Computed values

LDA gives Pb$_3$SSe$_2$ (space group C2/c) a shear modulus (Hill average) of 34.94 GPa, a Young's modulus (Hill average) of 87.96 GPa, a Poisson's ratio (Hill average) of 0.259, a longitudinal speed of sound in a polycrystal of 3.538 km/s, a transverse speed of sound in a polycrystal of 2.019 km/s and an elastic Debye temperature of 224.9 K.

SevenNet-0 (machine-learned potential) gives Sr2CaAu (space group P4mm) a shear modulus (Hill average) of 7.46 GPa, a Young's modulus (Hill average) of 20.07 GPa, an elastic constant C11 of 40.42 GPa, an elastic constant C12 of 10.45 GPa, an elastic constant C13 of 16.17 GPa and an elastic constant C33 of 28.86 GPa.

MACE-MPA-0 (machine-learned potential) predicts that ordered Mg$_{0.25}$Cd$_{0.75}$S$_{0.25}$Te$_{0.75}$ (space group P3m1) has a shear modulus (Hill average) of 12.24 GPa, a Young's modulus (Hill average) of 32.98 GPa, an elastic constant C11 of 53.77 GPa, an elastic constant C12 of 29.86 GPa, an elastic constant C13 of 23.59 GPa and an elastic constant C33 of 62.45 GPa.

r²SCAN gives the zirconium tin oxide ZrSn$_3$O$_8$ (space group Immm) a shear modulus (Hill average) of 97.44 GPa, a Young's modulus (Hill average) of 252.8 GPa, a highest zone-centre vibration of the computed cell of 773.9 cm⁻¹, an energy of mixing from SnO2 and ZrO2 in the P42/mnm structure of 20.80 meV/atom, a Poisson's ratio (Hill average) of 0.297 and a longitudinal speed of sound in a polycrystal of 7.244 km/s.